First-principles data

amorphous SiO2 with 4.1 OH per nm², reaction O-H* + RuO4 → O-RuO3(OH)* at a full inhibitor layer of 2,2,6,6-tetramethyl-3,5-heptanedione (enol) (bound by Hthd + OH* → C11H19O2* + H2O; 1.4 per nm²), 1.45 nm² cell, gas at 10 Pa / transition-state theory on r2SCAN+rVV10 (remark: not checked against measurements; one patch of a glass that a learned potential made; the reference layer relaxed to a lower form; the slab has a lower form; with estimated vibrations) / log10(ν / s⁻¹) of the reaction out of the adsorbed state at 250 °C: 11.2 / log10 of the forward rate constant from the adsorbed state (s⁻¹) at 250 °C: -1.7
amorphous Si<sub>3</sub>N<sub>4</sub> with 4.3×10¹⁴ cm⁻² NH<sub>2</sub> and 4.3×10¹⁴ cm⁻² NH, reaction [CHO2]* + MoCl5 → Cl* + [CHO2]MoCl4 at a full inhibitor layer of HCOOH (bound by HCOOH + NH2* → CHO2* + NH3; 4.3 per nm²), less one molecule per cell,, in-plane cell area 1.16 nm², pressure of the gas 10 Pa / transition-state theory on r2SCAN+rVV10 (remark: not checked against measurements; an unconfirmed saddle; its edge-sharing tetrahedra may be unusually reactive; one patch of a glass that a learned potential made; the slab has a lower form; with estimated vibrations) / log10(ν / s⁻¹) of the reaction out of the adsorbed state at 400 °C: 13.2 / log10 of the forward rate constant from the adsorbed state (s⁻¹) at 400 °C: -0.6
W(110) (clean surface), reaction [C4H7O]* + Ru(EtCp)2 → EtCp* + [C4H7O]Ru(EtCp)* (Ru(EtCp)2 = bis(ethylcyclopentadienyl)ruthenium) at a full inhibitor layer of butanal (bound by butanal → C4H7O* + ½ H2; 4.0 per nm²), in-plane cell area 1.48 nm², pressure of the gas 10 Pa / transition-state theory on r2SCAN+rVV10 (remark: not checked against measurements; from a constrained structure, not a true saddle; with estimated vibrations) / log10(ν / s⁻¹) of the reaction out of the adsorbed state at 250 °C: 12.6 / log10 of the forward rate constant from the adsorbed state (s⁻¹) at 250 °C: -38.3
bare Cu(111), reaction Hf(NMe2)4 → Hf(NMe2)3* + NMe2* (Hf(NMe2)4 = tetrakis(dimethylamido)hafnium) at a full inhibitor layer of butanethiol (bound by BuSH → C4H9S* + ½ H2; 6.1 per nm²), less one molecule per cell,, 1.48 nm² cell, gas at 10 Pa / transition-state theory on r2SCAN+rVV10 (remark: not checked against measurements; a surface atom is drawn up, over an unknown barrier; from a constrained structure, not a true saddle; its electronic state is in doubt; with estimated vibrations) / log10(ν / s⁻¹) of the reaction out of the adsorbed state at 250 °C: 9.9 / log10 of the forward rate constant from the adsorbed state (s⁻¹) at 250 °C: -33.4
Ru(0001) (clean surface), reaction Ru(tmm)(CO)3 → C7H5O3Ru* + H* (by C-H scission; Ru(tmm)(CO)3 = tricarbonyl(trimethylenemethane)ruthenium) at a full inhibitor layer of butanethiol (bound by BuSH → C4H9S* + ½ H2; 5.7 per nm²), in-plane cell area 1.57 nm², pressure of the gas 10 Pa / transition-state theory on r2SCAN+rVV10 (remark: not checked against measurements; from a constrained structure, not a true saddle; the inhibitors move aside, over an unknown barrier; with estimated vibrations) / log10(ν / s⁻¹) of the reaction out of the adsorbed state at 250 °C: 12.5 / log10 of the forward rate constant from the adsorbed state (s⁻¹) at 250 °C: -32.4
Mo(110) (clean surface), reaction Hf(NMe2)4 → C8H23HfN4* + H* (by C-H scission; Hf(NMe2)4 = tetrakis(dimethylamido)hafnium) at a full inhibitor layer of butylphosphonic acid (bound by BuPO3H2 → PC4H10O3* + ½ H2; 5.9 per nm²), less one molecule per cell,, in-plane cell area 1.54 nm², pressure of the gas 10 Pa / transition-state theory on r2SCAN+rVV10 (remark: not checked against measurements; a structure isn't fully relaxed; from a constrained structure, not a true saddle; the inhibitors move aside, over an unknown barrier; the reference layer relaxed to a lower form; with estimated vibrations) / log10(ν / s⁻¹) of the reaction out of the adsorbed state at 250 °C: 9.1 / log10 of the forward rate constant from the adsorbed state (s⁻¹) at 250 °C: -57.0
amorphous HfO2 with 6.7 OH per nm², reaction O-H* + Hf(MeCp)2Me(OMe) → O-Hf(MeCp)2Me* + MeOH (Hf(MeCp)2Me(OMe) = methoxo(methyl)bis(methylcyclopentadienyl)hafnium) at a full inhibitor layer of aniline (bound by aniline + OH* → C6H6N* + H2O; 4.2 per nm²), 1.19 nm² cell, gas at 10 Pa / transition-state theory on r2SCAN+rVV10 (remark: not checked against measurements; a surface atom is drawn up, over an unknown barrier; from a constrained structure, not a true saddle; one patch of a glass that a learned potential made; with estimated vibrations) / log10(ν / s⁻¹) of the reaction out of the adsorbed state at 250 °C: 10.8 / log10 of the forward rate constant from the adsorbed state (s⁻¹) at 250 °C: -25.4
bare TiN(100), reaction Ru(C6H6)(chd) → Ru(chd)* + C6H6* (Ru(C6H6)(chd) = (benzene)(1,3-cyclohexadiene)ruthenium) at a full inhibitor layer of acetylacetone (enol) (bound by Hacac → C5H7O2* + ½ H2; 3.4 per nm²), 1.78 nm² cell, gas at 10 Pa / transition-state theory on r2SCAN+rVV10 (remark: not checked against measurements; a structure isn't fully relaxed; a surface atom is drawn up, over an unknown barrier; from a constrained structure, not a true saddle; its electronic state is in doubt; with estimated vibrations) / log10(ν / s⁻¹) of the reaction out of the adsorbed state at 250 °C: 13.0 / log10 of the forward rate constant from the adsorbed state (s⁻¹) at 250 °C: -43.3
amorphous Al<sub>2</sub>O<sub>3</sub> with 7.2 OH per 100 Å² of surface, reaction InCp → In* + C5H5* (InCp = (cyclopentadienyl)indium), in-plane cell area 1.11 nm², pressure of the gas 10 Pa / transition-state theory on r2SCAN+rVV10 (remark: this method missed its lab check on sticking probabilities; a higher saddle may lie on the way; one patch of a glass that a learned potential made; other bonds change too; the adsorbed molecule has a nearly broken bond; the slab has a lower form; with estimated vibrations) / log10(ν / s⁻¹) of the reaction out of the adsorbed state at 250 °C: 13.1 / log10 of the forward rate constant from the adsorbed state (s⁻¹) at 250 °C: 5.2